Simulation summary

ωB97M-V/C-PCM//B3LYP-D4 predicts that the aqueous cleavage of the Zr-O bond of Zr(OH)3-OZr(OH)3 (a cluster model of ZrO2) by F⁻ (3 further explicit waters, etchant at 1 mol/L, a path on which the metal first binds the new group) (remark: this method missed its lab check; includes the metal's uptake of water; the metal may hold too few waters; forms with a further bridge, which can be much lower, were left out) has a Gibbs free energy of the reactant complex relative to the separated reactants at 25 °C of -67.4 kJ/mol, a Gibbs free energy of the first transition state (Zr-F bond formation) relative to the separated reactants at 25 °C of -42.3 kJ/mol, an intermediate free energy referenced to the free reactants (bond not yet broken, entering group other than water bonded to the metal, 25 °C) of -128.4 kJ/mol, a ΔG_TS2 relative to the free reactants (Zr-O breaking, T = 25 °C) of -67.0 kJ/mol and a product-complex free energy at 25 °C, referenced to the free reactants of -113.7 kJ/mol. ωB97M-V/C-PCM//B3LYP-D4 predicts that the silicon nitride wet-etch step in which water, aided by HF, cleaves the Si-N bond of the model cluster Si(NH2)2(OH)-NHSiH3 in aqueous solution (3 further explicit waters, etchant at 1 mol/L, associative path) (remark: this method missed its lab check) has a Gibbs free energy of the reactant complex relative to the separated reactants at 25 °C of 9.4 kJ/mol, a Gibbs free energy of the first transition state (Si-O bond formation) relative to the separated reactants at 25 °C of 22.7 kJ/mol, a Gibbs free energy of the first intermediate (adduct) relative to the separated reactants at 25 °C of 9.1 kJ/mol, a G_rel of intermediate 2 (adduct, 25 °C, reference: reactants at infinite separation) of -1.0 kJ/mol, a free energy of the third transition state (2 hydrogen transfers) relative to the isolated reactants at 25 °C of 29.4 kJ/mol and a free energy of adduct intermediate IM3 with respect to the isolated reactants at 25 °C of -20.5 kJ/mol. ωB97M-V/C-PCM//B3LYP-D4 gives acid hydrolysis of the Sn–O bond in the SnO2 cluster model Sn(OH)3-OSn(OH)3 by aqueous H3O⁺ (2 further explicit waters, etchant at 1 mol/L, hydrolysis) (remark: this method missed its lab check; includes the metal's uptake of water; the metal may hold too few waters; forms with a further bridge, which can be much lower, were left out) a Gibbs free energy of the reactant complex relative to the separated reactants at 25 °C of -91.3 kJ/mol, a Gibbs energy of activation Δ‡G from separated reactants (tin–oxygen bond cleavage, T = 25 °C) of -28.3 kJ/mol and a product-complex free energy at 25 °C, referenced to the free reactants of -28.9 kJ/mol. ωB97M-V/SMD//B3LYP-D4 gives the aqueous cleavage of the Ge-H bond of GeH(SiH3)F-H (a cluster model of SiGe) by HF (3 further explicit waters, etchant at 1 mol/L, associative path) (remark: this method missed its lab check) a Gibbs free energy of the reactant complex relative to the separated reactants at 25 °C of 22.6 kJ/mol, a relative Gibbs energy of the intermediate adduct (25 °C, separated reactants taken as zero) of 43.6 kJ/mol, a G_rel of TS2 (Ge-H scission, 2 H transfers, T = 25 °C, isolated reactants as zero) of 125.9 kJ/mol and a product-complex free energy at 25 °C, referenced to the free reactants of -5.1 kJ/mol. LC-ωPBE-D3(BJ)/SMD//B3LYP-D4 predicts that neutral Ge–O bond hydrolysis in GeCl3–OGeH3 (GeO2 cluster model) in water (3 further explicit waters, in pure water, associative path) (remark: this method missed its lab check) has a Gibbs free energy of the reactant complex relative to the separated reactants at 25 °C of 27.2 kJ/mol, a Gibbs free energy of the first intermediate (adduct) relative to the separated reactants at 25 °C of 24.8 kJ/mol, a Gibbs free energy of the second transition state (H transfer) relative to the separated reactants at 25 °C of 33.4 kJ/mol, a G_rel of intermediate 2 (adduct, 25 °C, reference: reactants at infinite separation) of 30.1 kJ/mol, a free energy of adduct intermediate IM3 with respect to the isolated reactants at 25 °C of 28.6 kJ/mol and a product-complex free energy at 25 °C, referenced to the free reactants of 23.7 kJ/mol. PBE0-D3(BJ)/SMD//B3LYP-D4 gives the aqueous cleavage of the Si-N bond of Si(NH2)3-NHBH2 (a cluster model of SiBN) by H3PO4 (3 further explicit waters, etchant at 1 mol/L, associative path) (remark: this method missed its lab check) a Gibbs free energy of the reactant complex relative to the separated reactants at 25 °C of -20.4 kJ/mol, an activation free energy ΔG‡ from the isolated reactants to TS1 at 25 °C (H transfer with formation of the Si-O bond) of 13.6 kJ/mol, a Gibbs free energy of the first intermediate (adduct) relative to the separated reactants at 25 °C of -78.2 kJ/mol, a Gibbs free energy of the second transition state (H transfer) relative to the separated reactants at 25 °C of 13.9 kJ/mol, a G_rel of intermediate 2 (adduct, 25 °C, reference: reactants at infinite separation) of 15.5 kJ/mol and a Gibbs free energy change from the isolated reactants to transition state 3 (silicon–nitrogen bond scission) at 25 °C of 20.6 kJ/mol. ωB97M-V/C-PCM//B3LYP-D4 predicts that the Si(OSiH3)3-OH + 2 HF reaction (aqueous, Si-O cleavage, SiO2 cluster model) (3 further explicit waters, etchant at 1 mol/L, its parts already together, associative path) (remark: this method missed its lab check) has a Gibbs free energy of the reactant complex relative to the separated reactants at 25 °C of 37.8 kJ/mol, a Gibbs free energy of the first transition state (Si-F bond formation) relative to the separated reactants at 25 °C of 76.6 kJ/mol, a Gibbs free energy of the first intermediate (adduct) relative to the separated reactants at 25 °C of 62.7 kJ/mol, a TS2 free energy vs. free reactants (2 H transfers, 25 °C) of 61.9 kJ/mol, a G_rel of intermediate 2 (adduct, 25 °C, reference: reactants at infinite separation) of 36.8 kJ/mol and a Gibbs free energy change from the isolated reactants to transition state 3 (silicon–oxygen bond scission) at 25 °C of 41.7 kJ/mol. LC-ωPBE-D3(BJ)/SMD//B3LYP-D4 gives the aqueous cleavage of the Si-O bond of Si(OH)3-OAl(OH)3⁻ (a cluster model of a silicate of Al) by water (3 further explicit waters, in pure water, associative path) (remark: this method missed its lab check; includes the metal's uptake of water; the metal may hold too few waters; forms with a further bridge, which can be much lower, were left out) a Gibbs free energy of the reactant complex relative to the separated reactants at 25 °C of 2.5 kJ/mol, a free energy of activation from the separated reactants to the first transition state at 25 °C (Si–O bond formation with 2 hydrogen transfers) of 107.1 kJ/mol, a relative Gibbs energy of the intermediate adduct (25 °C, separated reactants taken as zero) of 61.4 kJ/mol, a ΔG_TS2 relative to the free reactants (Si-O breaking, T = 25 °C) of 64.7 kJ/mol and a product-complex free energy at 25 °C, referenced to the free reactants of 21.3 kJ/mol. LC-ωPBE-D3(BJ)/SMD//B3LYP-D4 gives the aqueous cleavage of the Si-O bond of Si(OH)-O at a bridgehead of the cage Si(OSiH2O)3SiH (a cluster model of SiO2) by H3PO4 (3 further explicit waters, etchant at 1 mol/L, associative path) (remark: this method missed its lab check) a Gibbs free energy of the reactant complex relative to the separated reactants at 25 °C of 17.7 kJ/mol, a Gibbs free energy of the first transition state (Si-O bond formation) relative to the separated reactants at 25 °C of 61.4 kJ/mol, a relative Gibbs energy of the intermediate adduct (25 °C, separated reactants taken as zero) of 50.8 kJ/mol, a Gibbs free energy ΔG at 25 °C of the second transition state, in which the Si–O bond breaks and H is transferred, referenced to infinitely separated reactants of 66.5 kJ/mol and a product-complex free energy at 25 °C, referenced to the free reactants of 19.8 kJ/mol. PBE0-D3(BJ)/SMD//B3LYP-D4 predicts that Zn-O bond cleavage in Zn(OH)(H2O)2-OSn(OH)3 (a cluster model for In, Ga, Zn or Sn oxides such as IGZO or ITO) by aqueous HCl (3 further explicit waters, etchant at 1 mol/L, its parts already together, a path on which the metal first binds the new group) (remark: this method missed its lab check; includes the metal's uptake of water; the metal may hold too few waters; forms with a further bridge, which can be much lower, were left out) has a Gibbs free energy of the reactant complex relative to the separated reactants at 25 °C of -113.5 kJ/mol, a Gibbs free energy of the first transition state (Zn-Cl bond formation) relative to the separated reactants at 25 °C of -107.5 kJ/mol, an intermediate free energy referenced to the free reactants (bond not yet broken, entering group other than water bonded to the metal, 25 °C) of -145.5 kJ/mol, a ΔG_TS2 relative to the free reactants (Zn-O breaking, T = 25 °C) of -118.6 kJ/mol and a product-complex free energy at 25 °C, referenced to the free reactants of -140.6 kJ/mol. ωB97M-V/SMD//B3LYP-D4 predicts that the oxidative attack of H2O2 on the Ge–Si bond of the Ge(SiH3)(OH)2–SiH3 cluster model of SiGe in water (4 further explicit waters, etchant at 1 mol/L, multistep oxidation) (remark: this method missed its lab check) has a Gibbs free energy of the reactant complex relative to the separated reactants at 25 °C of 16.6 kJ/mol, a free energy of the intermediate before bond cleavage with respect to the isolated reactants at 25 °C of 74.5 kJ/mol, a Gibbs energy of the second transition state relative to the separated reactants (Ge-O forms, Ge-Si breaks, O-O breaks and 3 H transfers, 25 °C) of 92.8 kJ/mol and a product-complex free energy at 25 °C, referenced to the free reactants of -442.7 kJ/mol. PBE0-D3(BJ)/SMD//B3LYP-D4 gives the hydrolysis of the Ge-Ge bond in Ge(OH)3-GeH3 (a cluster model of germanium) in aqueous solution (3 further explicit waters, in pure water, associative path) (remark: this method missed its lab check) a Gibbs free energy of the reactant complex relative to the separated reactants at 25 °C of 10.8 kJ/mol, a Gibbs free energy of the first intermediate (adduct) relative to the separated reactants at 25 °C of 84.1 kJ/mol, a Gibbs free energy of TS2 (Ge–Ge bond cleavage) relative to the separated reactants at 25 °C of 149.9 kJ/mol, a Gibbs free energy of the second intermediate (bond cleaved, new group on the central atom) relative to the separated reactants at 25 °C of 147.6 kJ/mol, a free energy of the third transition state (2 hydrogen transfers) relative to the isolated reactants at 25 °C of 147.6 kJ/mol and a product-complex free energy at 25 °C, referenced to the free reactants of 25.7 kJ/mol. r²SCAN-D4/SMD//B3LYP-D4 predicts that the aqueous cleavage of the Ge-O bond of Ge(OH)F2-OGe(OH)3 (a cluster model of GeO2) by H2O2 (keeping its O-O bond) (3 further explicit waters, etchant at 1 mol/L, associative path) (remark: this method missed its lab check) has a Gibbs free energy of the reactant complex relative to the separated reactants at 25 °C of 3.2 kJ/mol, a Gibbs free energy of the first transition state (Ge-O bond formation) relative to the separated reactants at 25 °C of 16.7 kJ/mol, a Gibbs free energy of the first intermediate (adduct) relative to the separated reactants at 25 °C of -11.5 kJ/mol, a Gibbs energy at 25 °C of the second transition state, where the germanium–oxygen bond forms, referenced to infinitely separated reactants of 13.2 kJ/mol, a G_rel of intermediate 2 (adduct, 25 °C, reference: reactants at infinite separation) of -3.9 kJ/mol and a ΔG(TS3, H transfer) vs. separated reactants at 25 °C of 0.6 kJ/mol. PBE0-D3(BJ)/SMD//B3LYP-D4 gives the aqueous cleavage of the Y-O bond of Y(OH)2(H2O)-OSi(OH)3 (a cluster model of a silicate of Y) by acid hydrolysis with H3O⁺ (3 further explicit waters, etchant at 1 mol/L, hydrolysis) (remark: this method missed its lab check; includes the metal's uptake of water; the metal may hold too few waters; forms with a further bridge, which can be much lower, were left out) a Gibbs free energy of the reactant complex relative to the separated reactants at 25 °C of -78.7 kJ/mol, a Gibbs energy of activation Δ‡G from separated reactants (yttrium–oxygen bond cleavage, T = 25 °C) of -44.3 kJ/mol and a product-complex free energy at 25 °C, referenced to the free reactants of -58.9 kJ/mol. ωB97M-V/C-PCM//B3LYP-D4 predicts that Sn–O bond cleavage in Sn(OH)2F-OSn(OH)3 (a cluster model of SnO2) by HF in aqueous solution (3 further explicit waters, etchant at 1 mol/L, a path on which the metal first binds the new group) (remark: this method missed its lab check; includes the metal's uptake of water; the metal may hold too few waters; forms with a further bridge, which can be much lower, were left out) has a Gibbs free energy of the reactant complex relative to the separated reactants at 25 °C of -96.4 kJ/mol, a free energy of activation from the separated reactants to the first transition state at 25 °C (Sn–F bond formation with 2 hydrogen transfers) of -75.5 kJ/mol, an intermediate free energy referenced to the free reactants (bond not yet broken, entering group other than water bonded to the metal, 25 °C) of -129.9 kJ/mol and a product-complex free energy at 25 °C, referenced to the free reactants of -109.3 kJ/mol. ωB97M-V/C-PCM//B3LYP-D4 predicts that the aqueous cleavage of the Si-O bond of SiF3-OB(OH)3⁻ (a cluster model of borosilicate glass) by water (3 further explicit waters, in pure water, associative path) (remark: this method missed its lab check) has a Gibbs free energy of the reactant complex relative to the separated reactants at 25 °C of 5.4 kJ/mol, a Gibbs free energy of the first transition state (Si-O bond formation) relative to the separated reactants at 25 °C of 19.9 kJ/mol, a Gibbs free energy of the first intermediate (adduct) relative to the separated reactants at 25 °C of 13.5 kJ/mol, a G_rel of intermediate 2 (adduct, 25 °C, reference: reactants at infinite separation) of -6.3 kJ/mol, a ΔG(TS3, H transfer) vs. separated reactants at 25 °C of 17.6 kJ/mol and a free energy of adduct intermediate IM3 with respect to the isolated reactants at 25 °C of -2.1 kJ/mol. r²SCAN-D4/SMD//B3LYP-D4 predicts that the aqueous cleavage of the Si-C bond of Si(OH)F2-CH2SiH3 (a cluster model of SiC or SiCO) by OH⁻ (3 further explicit waters, etchant at 1 mol/L, associative path) (remark: this method missed its lab check) has a Gibbs free energy of the reactant complex relative to the separated reactants at 25 °C of -31.2 kJ/mol, a free energy of activation from the separated reactants to the first transition state at 25 °C (Si–O bond formation with 2 hydrogen transfers) of 23.3 kJ/mol, a relative Gibbs energy of the intermediate adduct (25 °C, separated reactants taken as zero) of -34.5 kJ/mol, a Gibbs free energy change ΔG on going from the separated reactants to the second TS (Si–C scission and hydrogen transfer) at 25 °C of 82.9 kJ/mol and a product-complex free energy at 25 °C, referenced to the free reactants of -117.2 kJ/mol. LC-ωPBE-D3(BJ)/SMD//B3LYP-D4 gives the aqueous cleavage of the Ge-Ge bond of Ge(GeH3)(OH)2-GeH3 (a cluster model of germanium) by two HF (3 further explicit waters, etchant at 1 mol/L, its parts already together, associative path) (remark: this method missed its lab check) a Gibbs free energy of the reactant complex relative to the separated reactants at 25 °C of 22.3 kJ/mol, a relative Gibbs energy of the intermediate adduct (25 °C, separated reactants taken as zero) of 54.0 kJ/mol, a Gibbs free energy of TS2 (Ge–Ge cleavage with 3 H transfers) relative to the separated reactants at 25 °C of 163.9 kJ/mol and a product-complex free energy at 25 °C, referenced to the free reactants of 0.5 kJ/mol. ωB97M-V/C-PCM//B3LYP-D4 gives the aqueous cleavage of the Si-N bond of Si(OH)2-NH in the ring Si(OH)2NH(SiH2NH)3 (a cluster model of silicon nitride) by water (3 further explicit waters, in pure water, associative path) (remark: this method missed its lab check) a Gibbs free energy of the reactant complex relative to the separated reactants at 25 °C of 13.9 kJ/mol, a Gibbs free energy of the first transition state (Si-O bond formation) relative to the separated reactants at 25 °C of 64.2 kJ/mol, a Gibbs free energy of the first intermediate (adduct) relative to the separated reactants at 25 °C of 60.6 kJ/mol, a TS2 free energy vs. free reactants (3 H transfers, 25 °C) of 89.8 kJ/mol, a G_rel of intermediate 2 (adduct, 25 °C, reference: reactants at infinite separation) of 46.8 kJ/mol and a Gibbs free energy change from the isolated reactants to transition state 3 (silicon–nitrogen bond scission) at 25 °C of 47.9 kJ/mol. r²SCAN-D4/SMD//B3LYP-D4 predicts that the aqueous cleavage of the Si-O bond of Si(OH)2-O in the ring Si(OH)2O(Si(OH)2O)3 (a cluster model of SiO2) by H3PO4 (3 further explicit waters, etchant at 1 mol/L, associative path) (remark: this method missed its lab check) has a Gibbs free energy of the reactant complex relative to the separated reactants at 25 °C of -21.9 kJ/mol, a Gibbs free energy of the first transition state (Si-O bond formation) relative to the separated reactants at 25 °C of 38.2 kJ/mol, a relative Gibbs energy of the intermediate adduct (25 °C, separated reactants taken as zero) of 33.8 kJ/mol, a Gibbs free energy ΔG at 25 °C of the second transition state, in which the Si–O bond breaks and H is transferred, referenced to infinitely separated reactants of 47.0 kJ/mol and a product-complex free energy at 25 °C, referenced to the free reactants of 0.7 kJ/mol. ωB97M-V/SMD//B3LYP-D4 gives acid hydrolysis of the Si–O bond in the SiO2 cluster model Si(OH)2F-OSi(OH)3 by aqueous H3O⁺ (3 further explicit waters, etchant at 1 mol/L, associative path) (remark: this method missed its lab check; probably too high, as the hydronium must stay beside the bond) a Gibbs free energy of the reactant complex relative to the separated reactants at 25 °C of 25.9 kJ/mol, a Gibbs free energy of the first transition state (Si-O bond formation) relative to the separated reactants at 25 °C of 63.6 kJ/mol, a Gibbs free energy of the first intermediate (adduct) relative to the separated reactants at 25 °C of 57.0 kJ/mol, a G_rel of intermediate 2 (adduct, 25 °C, reference: reactants at infinite separation) of 80.8 kJ/mol, a free energy of adduct intermediate IM3 with respect to the isolated reactants at 25 °C of 77.6 kJ/mol and a product-complex free energy at 25 °C, referenced to the free reactants of 51.7 kJ/mol. PBE0-D3(BJ)/SMD//B3LYP-D4 gives the aqueous cleavage of the Si-H bond of Si-H on the dimer of a nine-atom cage cut from Si(100) and capped with H (a cluster model of silicon) by water (3 further explicit waters, in pure water, associative path) (remark: this method missed its lab check) a Gibbs free energy of the reactant complex relative to the separated reactants at 25 °C of 20.5 kJ/mol, a relative Gibbs energy of the intermediate adduct (25 °C, separated reactants taken as zero) of 110.0 kJ/mol, a G_rel of TS2 (Si-H scission, 2 H transfers, T = 25 °C, isolated reactants as zero) of 124.2 kJ/mol and a product-complex free energy at 25 °C, referenced to the free reactants of -16.8 kJ/mol. ωB97M-V/C-PCM//B3LYP-D4 gives the wet-etch step in which aqueous OH⁻ breaks the Si-O bond of the SiO2 cluster model Si(OH)3-OSi(OH)3 (6 further explicit waters, etchant at 1 mol/L, associative path) (remark: this method missed its lab check) a Gibbs free energy of the reactant complex relative to the separated reactants at 25 °C of -36.0 kJ/mol, a Gibbs free energy of the first transition state (Si-O bond formation) relative to the separated reactants at 25 °C of 24.3 kJ/mol, a Gibbs free energy of the first intermediate (adduct) relative to the separated reactants at 25 °C of 24.0 kJ/mol, a G_rel of intermediate 2 (adduct, 25 °C, reference: reactants at infinite separation) of -10.7 kJ/mol, a Gibbs free energy change from the isolated reactants to transition state 3 (silicon–oxygen bond scission) at 25 °C of 9.7 kJ/mol and a product-complex free energy at 25 °C, referenced to the free reactants of -23.6 kJ/mol. PBE0-D3(BJ)/SMD//B3LYP-D4 predicts that wet-chemical Si-H bond oxidation by aqueous H2O2 in a Si(SiH3)2F-H cluster representing silicon (3 further explicit waters, etchant at 1 mol/L, multistep oxidation) (remark: this method missed its lab check) has a Gibbs free energy of the reactant complex relative to the separated reactants at 25 °C of 24.1 kJ/mol, a relative Gibbs energy of the intermediate adduct (25 °C, separated reactants taken as zero) of 39.3 kJ/mol, a ΔG‡ of TS2 measured from the separated reactants at 25 °C (H–O formation with Si–H and O–O scission) of 93.0 kJ/mol and a product-complex free energy at 25 °C, referenced to the free reactants of -416.7 kJ/mol.